First-principles data

Q: What does r²SCAN molecular dynamics give for the recoil ejection of NH from the surface of β-Si3N4(0001) with 6.0 F and 6.0 NH per nm² (individual trajectory after a 12.06 eV surface-normal kick toward the vacuum on NH as a whole, linked to the slab by 2 N–Si bonds, its N located 1.32 Å below the uppermost atom, 1.50 nm² cell at 0 K)?
A: The sphere-integrated magnetic moment on the NH fragment after 4.46 fs is 0.00 Bohr magnetons, the sphere-integrated magnetic moment on the NH fragment after 9.73 fs is 0.00 Bohr magnetons, the sphere-integrated magnetic moment on the NH fragment after 16.45 fs is 0.38 Bohr magnetons, the sphere-integrated magnetic moment on the NH fragment after 24.87 fs is 0.88 Bohr magnetons, the sphere-integrated magnetic moment on the NH fragment after 35.13 fs is 0.97 Bohr magnetons and the sphere-integrated magnetic moment on the NH fragment after 47.59 fs is 1.12 Bohr magnetons.

Q: What does r²SCAN on r²SCAN+rVV10 geometries give for one He atom in Si₂₇C₁₈O₄₅H₅₄ model of organosilicate glass (SiCOH) with a methyl-to-silicon ratio of 2:3 (site of lowest insertion energy in one supercell, nearest atom of the unperturbed glass 2.96 Å from its center, tightest contact He–O 2.98 Å) (remark: not checked against measurements; the glass is a bond-switching model)?
A: The solution energy (relative to the free gas, negative if bound) is 0.00 eV.

Q: What does rev-vdW-DF2 give for CF2O adsorbed on Rh(111)?
A: The shortest adsorbate-to-substrate O–Rh bond distance is 2.17 Å, the shortest adsorbate-to-substrate C–Rh bond distance is 2.04 Å, the O–C bond length in the adsorbate is 1.36 Å and the C–F bond length in the adsorbate is 1.38 Å.

Q: What does RPBE//rev-vdW-DF2 give for BH₃/Cu(111) (remark: the same calculation in rev-vdW-DF2 missed its lab check on binding energies)?
A: The harmonic Gibbs free energy of adsorption at 10 Pa and 200 °C is 0.30 eV, the harmonic Gibbs free energy of adsorption at 10 Pa and 300 °C is 0.54 eV and the harmonic Gibbs free energy of adsorption at 10 Pa and 400 °C is 0.77 eV.

Q: What does r²SCAN+rVV10 give for a free-standing (210) film of 5 cation layers cut from antipolar orthorhombic (Pbca) ZrO2 (indexed on a 10.1 × 5.3 × 5.1 Å cell, bare) (remark: not checked against measurements)?
A: The average bond distance in metal layer 1 counting from the face with the higher vacuum energy is 2.051 Å, the average bond distance in metal layer 2 counting from the face with the higher vacuum energy is 2.152 Å, the average bond distance in metal layer 3 counting from the face with the higher vacuum energy is 2.147 Å, the average bond distance in metal layer 4 counting from the face with the higher vacuum energy is 2.145 Å and the average bond distance in metal layer 5 counting from the face with the higher vacuum energy is 2.077 Å.

Task: estimate the LAK on r²SCAN geometries result for an O atom (bonded to 3 Ga; 2.91 Å from the defect) at an O vacancy holding one H (charge -1; as H on metal; the missing O was bonded to 3 Ga; nearest metals Ga at 1.7 Å, Ga at 1.9 Å, Ga at 2.3 Å, Ga at 3.4 Å and Ga at 3.6 Å) in Ga₂O₃ (amorphous) (remark: such values missed their lab check; a learned potential made the glass; metals trap two of the electrons, and in HSE06 such forms are almost never as stable as charge +1).
Answer: oxygen-17 quadrupolar coupling C_Q 5.25 MHz

Task: estimate the r2SCAN result for monoclinic (P21/c) Hf₀.₅Zr₀.₅O₂ with La on 3.12% of cation sites and F on 1.56% of anion sites (zero stress, one Zr₁₆Hf₁₅LaO₆₃F special quasirandom structure (SQS)) (remark: not checked against measurements).
Answer: mean electronic dielectric constant 4.67

Q: What does LDA give for monoclinic (P21/c) HfO₂ with Nb on 12.5% of cation sites and N on 6.25% of anion sites (zero stress, one Hf₂₈Nb₄O₆₀N₄ special quasirandom structure (SQS))?
A: The mean static dielectric constant at fixed strain is 19.5, the lowest principal static dielectric constant at constant strain is 15.5, the ε_2^S (static, ε_1^S ≤ ε_2^S ≤ ε_3^S, principal values) is 21.1 and the largest principal static dielectric constant at fixed strain is 22.1.

Q: What does transition-state theory on rev-vdW-DF2//r²SCAN+rVV10 give for the reaction Ru(EtCp)2 → C14H17Ru* + H* (by C-H scission; Ru(EtCp)2 = bis(ethylcyclopentadienyl)ruthenium) at a full inhibitor layer of acetylacetone (enol) (bound by Hacac → C5H7O2* + ½ H2; 2.5 per nm²) on bare ruthenium(0001) (at a gas pressure of 10 Pa, in a 1.57 nm² simulation cell) (remark: not checked against measurements; from a constrained structure, not a true saddle; the inhibitors move aside, over an unknown barrier; with estimated vibrations)?
A: The Arrhenius parameter E_a for the rate constant from the adsorbed state at 250 °C is 0.73 eV, the log10[k(250 °C)/s⁻¹] for the adsorbed precursor state reacting is 5.8, the log10 of the rate constant of the reverse reaction in s⁻¹ at 250 °C is 8.5 and the decadic logarithm of the reaction probability per incident molecule at 250 °C is -5.4.

Task: estimate the r²SCAN + transition-state theory with a kT/h prefactor result for an O vacancy near the interface of amorphous HfO2 on amorphous InGaZnO4 (0.5 Å into the amorphous InGaZnO4 from interface 2, total charge +1, reaction: H in the O vacancy → the vacancy + H on a nearby anion) (remark: one path at one site in one model; the products have a lower arrangement; not checked against measurements).
Answer: log10 k_r (s⁻¹, ZPE-corrected, T = 125 °C) 10.0 and log10 k_r (s⁻¹, ZPE-corrected, T = 400 °C) 11.4

Task: estimate the r2SCAN result for an O atom (bonded to 1 Ga and 2 Zn; to 1 In, 1 Ga and 2 Zn without the defect; 2.61 Å from the defect) at an O vacancy holding one H (charge -1; as H on metal; the missing O was bonded to 1 Ga and 2 Zn; nearest metals Ga at 1.8 Å, Zn at 2.1 Å, Zn at 2.6 Å, In at 2.9 Å and Ga at 3.1 Å) in a-InGaZnO₄ at a low density of 5.53 g/cm³ (remark: not checked against measurements; a learned potential made the glass; the structure isn't a minimum in HSE06; it may ionize in a larger cell; metals trap two of the electrons, and in HSE06 such forms are almost never as stable as charge +1; includes a lasting rearrangement of the glass; without the cell's charged background, about 0.2 eV higher per unit of positive charge; with the core hole its sign may differ).
Answer: O 1s binding energy shift in the initial-state approximation, relative to the O mean in the pristine film 0.12 eV and initial-state ΔBE(O 1s) vs. the same atom without the defect 0.14 eV

Q: What does ωB97M-V//r²SCAN+rVV10 give for the etch reaction AlF3(s) + 3 HNMe2(g) → Al(NMe2)3(g) + 3 HF(g) of crystalline AlF₃ (space group R-3c) (remark: only r2SCAN+rVV10 has a lab check's verdict)?
A: The energy change of the overall reaction per etched atom is 6.34 eV.

Task: estimate the r2SCAN result for an O atom (bonded to 1 Ga and 3 Zn at 1.90 to 2.04 Å) in amorphous In-Ga-Zn oxide (In:Ga:Zn = 1:3:6) (defect-free, quenched sample 3) (remark: such values missed their lab check; a learned potential made the glass).
Answer: oxygen-17 quadrupolar coupling C_Q -2.24 MHz and EFG tensor asymmetry 0.70

Q: What does DLPNO-CCSD(T)/CBS//B3LYP-D4 plus ωB97M-V/SMD solvation give for aqueous-phase F⁻-induced B–O cleavage of the borosilicate glass model B(OH)F–OSi(OH)₃ (3 additional explicit H₂O, etchant at 1 mol L⁻¹, associative reaction path) (remark: this method missed its lab check)?
A: The complexation free energy at 25 °C (reactant complex minus separated reactants) is -3.4 kJ mol⁻¹, the activation free energy from the separated reactants to the first transition state (B–F bond formation) at 25 °C is 16.7 kJ mol⁻¹, the free energy ΔG of the reaction intermediate referenced to infinitely separated reactants (adduct, 25 °C) is -32.8 kJ mol⁻¹ and the free energy of the product complex with respect to the isolated reactants at 25 °C is -22.4 kJ mol⁻¹.

Task: estimate the r²SCAN+rVV10 result for the band of the rock of SiH2 bonded to two Si (the lower in wavenumber of 2 such; one mode per cell) at the reacting site before the step H* + H* → H2(g) (with both atoms from the first of two neighbouring top atoms that aren't dimerised (SiH-H and SiH-H); each site atom also has an outer H) on H/Si(001)-(2×1) (2.4 nm² surface cell) (remark: less sure, as it couples to atoms that were held).
Answer: harmonic vibrational frequency 381 1/cm and harmonic frequency ω of the deuterated analog (D for H) 302 1/cm

Task: estimate the ωB97M-V/SMD//B3LYP-D4 result for the aqueous oxidation of the Si-Si bond of Si(OH)3-SiH3 (a cluster model of silicon) by H2O2 (4 further explicit waters, etchant at 1 mol/L, multistep oxidation) (remark: this method missed its lab check; the change with temperature is unreliable).
Answer: Gibbs free energy barrier at 80 °C (largest rise from the reactants or any preceding minimum) 107.4 kJ mol⁻¹ and base-10 logarithm of the per-bond Eyring rate in s⁻¹ at 80 °C and an etchant concentration of 1 mol L⁻¹ -3.0

Task: estimate the r²SCAN+rVV10//rev-vdW-DF2 result for the PtSi(011) surface reaction cyclo[CH(CH₃)CH₂CH₂CH₂CH₂]* → cyclo[C(CH₃)CH₂CH₂CH₂CH₂]* + H* (silicon termination, unit cell with b < a < c) (remark: the same calculation in rev-vdW-DF2 missed its lab check; further bonds break past the saddle).
Answer: forward barrier E_a,fwd, referenced to the adsorbed reactant 0.93 eV and energy of the activated complex relative to the reactant in the gas phase 0.36 eV

Q: What does ωB97M-V//ωB97X-D3(BJ) give for gaseous PtF3 (name: platinum trifluoride)?
A: The Pt 5d AO contribution to the excess-electron MO (optimized anion) is 74 %, the F 2p AO contribution to the excess-electron MO (optimized anion) is 26 % and the root-mean-square radius of the excess electron's orbital at the optimized anion geometry is 1.3 Å.

Q: What does r²SCAN + harmonic transition-state theory give for diffusion of interstitial H in Ni₃Si (space group Pm-3m, no. 221) (in H₂ at 1 bar, quantum tunnelling not included, treated as a dilute solid solution with no compound phases) (remark: not checked against measurements)?
A: The log10 permeability in atoms/(m·s) at 100 °C is 2.6, the log10 permeability in atoms/(m·s) at 400 °C is 10.2 and the log10 permeability in atoms/(m·s) at 800 °C is 13.8.

Q: What does LDA give for wurtzite Al0.67Sc0.33N with Ca on 4.17% of the cation sites and O on 4.17% of the anion sites (stress-free, one quasi-random Al30Sc16Ca2N46O2 cell, uniform polarization reversal through the layered hexagonal structure) (remark: not checked against measurements)?
A: The polarization reversal barrier is 54.7 meV per formula unit, the energy of the switched state referenced to the as-built state, dopants staying on the same sites is 6.2 meV per formula unit and the P_sp (half the switching charge along c) is 97.9 μC/cm².

Task: estimate the r²SCAN + Landauer transport result for the fcc Cu(111)–P-3m1 Pt₂Al₃(11-20) contact (bottom-up sequence, lattice matching 20:3 (surface cells), largest strain 1.1%, in-plane rotation of close-packed rows 14° per successive crystal) (remark: this method missed its lab check on sharp joins of pure metals; an idealized interface).
Answer: area-specific resistance 0.767 fΩ m², average reflection probability R for electrons incident from the lower Cu side 59.6 %, mean R for electrons entering the interface from the upper Pt₂Al₃ 9.32 % and area-normalised Landauer conductance, G/A 0.4492 ×10¹⁵ S/m²

Q: What does ωB97M-V//ωB97X-D3(BJ) give for the gas-phase dissociation SiF3(Me-amd)⁺ → SiF3 + Me-amd⁺ (rearranged) (Me-amd: N,N'-dimethylacetamidinato) (remark: not checked against measurements)?
A: The dissociation energy (T = 0 K) is 4.47 eV.

Q: What does r2SCAN give for an In atom (bonded to 5 O; to 6 O without the defect; 2.83 Å from the defect) at an O vacancy holding one H (charge +1; as H on metal; the missing O was bonded to 3 In and 1 Ga; nearest metals In at 2.2 Å, In at 2.3 Å, Zn at 2.8 Å, In at 2.8 Å and Ga at 3.3 Å) in amorphous In-Ga-Zn-O (In:Ga:Zn = 4:1:1) (remark: not checked against measurements; a learned potential made the glass; without the cell's charged background, about 0.2 eV higher per unit of positive charge; with the core hole its sign may differ)?
A: The In 1s binding energy shift in the initial-state approximation, relative to the In mean in the pristine film is 0.16 eV and the initial-state ΔBE(In 1s) vs. the same atom without the defect is 0.24 eV.

Task: estimate the rev-vdW-DF2//r²SCAN+rVV10 result for the reaction HfBr4* → Hf vacancy + HfBr4(g) at a top Hf atom (originally bonded to 6 F) on amorphous HfF4 (1.39 nm² cell) (remark: not checked against measurements; a state may be metastable; one site of one small amorphous model).
Answer: E_des of the etch product 1.30 eV